crystal & system & functional & remark & transition level above valence band of monoclinic HfO2 (+1/0) [eV] \\
\hline
an O vacancy with added H near the interface of monoclinic HfO2(001) on amorphous SiO2 & 2.0 Å into the amorphous SiO2 from interface 1 & DFT (r2SCAN) & one site in one model; one charge is only metastable; includes a wider rearrangement of the stack; the same calculation in HSE06 missed its lab check & 5.42 \\